Within r2SCAN+rVV10, GaSnSe in R3̄m is found to have a zz component of the Ga electric-field-gradient tensor in its principal axis system of -4.80 ×10²¹ V/m², an EFG asymmetry (Ga) of 0.00, a magnitude of e²qQ/h at the Ga site of 19.9 MHz, a frequency of the uppermost Ga NQR line of 9.93 MHz, a zz component of the Se electric-field-gradient tensor in its principal axis system of -23.9 ×10²¹ V/m² and an EFG asymmetry (Se) of 0.00.
Within r2SCAN+rVV10, LaSnBr₅ in P2₁/m is found to have a zz component of the La electric-field-gradient tensor in its principal axis system of -6.08 ×10²¹ V/m², an EFG asymmetry (La) of 0.19, a magnitude of e²qQ/h at the La site of 30.3 MHz, a frequency of the uppermost La NQR line of 6.46 MHz, a zz component of the Sn electric-field-gradient tensor in its principal axis system of -5.43 ×10²¹ V/m² and an EFG asymmetry (Sn) of 0.55.
Sr₂Mg₁₅In₂ in R3̄m was studied in r²SCAN, where its zz component of the Sr electric-field-gradient tensor in its principal axis system equals 0.70 ×10²¹ V/m², its EFG asymmetry (Sr) equals 0.00, its magnitude of e²qQ/h at the Sr site equals 5.15 MHz, its frequency of the uppermost Sr NQR line equals 0.858 MHz, its zz component of the In electric-field-gradient tensor in its principal axis system equals -2.63 ×10²¹ V/m² and its EFG asymmetry (In) equals 0.00.
Within r²SCAN, Cs₂ZrAs₂O₆ in P3̄m1 is found to have a zz component of the O electric-field-gradient tensor in its principal axis system of 8.47 ×10²¹ V/m², an EFG asymmetry (O) of 0.08, a magnitude of e²qQ/h at the O site of 5.25 MHz and a frequency of the uppermost O NQR line of 1.57 MHz.
Within r2SCAN+U+rVV10, TlMnScBr₆ in P3̄1c is found to have a zz component of the Tl electric-field-gradient tensor in its principal axis system of -2.98 ×10²¹ V/m², an EFG asymmetry (Tl) of 0.00, a zz component of the Mn electric-field-gradient tensor in its principal axis system of -0.123 ×10²¹ V/m², an EFG asymmetry (Mn) of 0.00, a magnitude of e²qQ/h at the Mn site of 0.978 MHz and a frequency of the uppermost Mn NQR line of 0.293 MHz.
Within r²SCAN, MnNi₅ in Amm2 is found to have a zz component of the Mn electric-field-gradient tensor in its principal axis system of 0.54 ×10²¹ V/m², an EFG asymmetry (Mn) of 0.09, a magnitude of e²qQ/h at the Mn site of 4.34 MHz and a frequency of the uppermost Mn NQR line of 1.30 MHz.
Ca2Ni3GaSi4 in P-4m2 was studied in r²SCAN, where its zz component of the Ca electric-field-gradient tensor in its principal axis system equals 1.66 ×10²¹ V/m², its EFG asymmetry (Ca) equals 0.43, its magnitude of e²qQ/h at the Ca site equals 1.64 MHz, its frequency of the uppermost Ca NQR line equals 0.344 MHz, its zz component of the Ga electric-field-gradient tensor in its principal axis system equals -3.08 ×10²¹ V/m² and its EFG asymmetry (Ga) equals 0.00.
Within r²SCAN, Ag2Mg2F7 in Fd-3m is found to have a zz component of the Ag electric-field-gradient tensor in its principal axis system of 14.3 ×10²¹ V/m², an EFG asymmetry (Ag) of 0.00, a zz component of the Mg electric-field-gradient tensor in its principal axis system of 0.81 ×10²¹ V/m², an EFG asymmetry (Mg) of 0.00, a magnitude of e²qQ/h at the Mg site of 3.91 MHz and a frequency of the uppermost Mg NQR line of 1.17 MHz.
NiAgAl2 in P4/mmm was studied in r²SCAN, where its zz component of the Ni electric-field-gradient tensor in its principal axis system equals 1.24 ×10²¹ V/m², its EFG asymmetry (Ni) equals 0.00, its magnitude of e²qQ/h at the Ni site equals 4.87 MHz, its frequency of the uppermost Ni NQR line equals 2.44 MHz, its zz component of the Ag electric-field-gradient tensor in its principal axis system equals 2.11 ×10²¹ V/m² and its EFG asymmetry (Ag) equals 0.00.
Within r²SCAN, BaPtIn₆ in P4/mmm is found to have a zz component of the Ba electric-field-gradient tensor in its principal axis system of 5.12 ×10²¹ V/m², an EFG asymmetry (Ba) of 0.00, a magnitude of e²qQ/h at the Ba site of 29.2 MHz and a frequency of the uppermost Ba NQR line of 14.6 MHz.
TiMnAl₂ in Cmcm was studied in r²SCAN, where its zz component of the Ti electric-field-gradient tensor in its principal axis system equals -2.86 ×10²¹ V/m², its EFG asymmetry (Ti) equals 0.39, its magnitude of e²qQ/h at the Ti site equals 17.1 MHz, its frequency of the uppermost Ti NQR line equals 3.60 MHz, its zz component of the Mn electric-field-gradient tensor in its principal axis system equals 4.17 ×10²¹ V/m² and its EFG asymmetry (Mn) equals 0.86.
AgCrHfSe4 in Imma was studied in r²SCAN, where its zz component of the Ag electric-field-gradient tensor in its principal axis system equals -3.34 ×10²¹ V/m², its EFG asymmetry (Ag) equals 0.79, its zz component of the Cr electric-field-gradient tensor in its principal axis system equals -0.97 ×10²¹ V/m², its EFG asymmetry (Cr) equals 0.72, its magnitude of e²qQ/h at the Cr site equals 3.52 MHz and its frequency of the uppermost Cr NQR line equals 1.91 MHz.